Calculated properties

| crystal | system | method | remark | initial-state contribution to the O 1s binding energy shift from the average over O atoms in the defect-free film [eV] | change in the atom's initial-state O 1s binding energy on introducing the defect [eV] |
|---|---|---|---|---|---|
| amorphous InGaZnO4 (cooled at 3 K/ps) | O atom (bonded to 1 In and 3 Zn; 2.61 Å from the defect) at an O vacancy holding two H (charge +2; as one H on metal and a hydroxyl; the missing O was bonded to 2 In, 1 Ga and 1 Zn; nearest metals Ga at 1.9 Å, Zn at 2.1 Å, In at 2.3 Å, In at 2.5 Å and Zn at 3.3 Å) | DFT (r2SCAN) | not checked against measurements; a learned potential made the glass; without the cell's charged background, about 0.2 eV higher per unit of positive charge; with the core hole its sign may differ | -0.23 | 0.15 |